La3MnGaSe7 [P63], Cl substituting for Se (site 2 of 3), 1 in 28 by SOGGA (remark: not the ground state) => net spin moment of the cell 19 μB, largest spin moment on one atom 4.159 μB
Rb4Au2SbBi [Amm2, No. 38], cadmium substitutional on gold (Cd_{Au}), 1 out of 8 by RS-DDH (remark: doubtful) => net spin moment of the cell 1 μB
MnCr2GeS6 [R3, No. 146], selenium substitutional on sulfur (Se_{S}) (site 2 of 2), 1 out of 18 by hybrid DFT (HSE06) => net spin moment of the cell 27.91 μB, largest spin moment on one atom 3.721 μB
CrGa2AlO6 [R3, No. 146], neutral gallium vacancy (V_{Ga}) (site 1 of 2), 40-site supercell by DFT (r2SCAN) => net spin moment of the cell 9 μB, largest spin moment on one atom 2.562 μB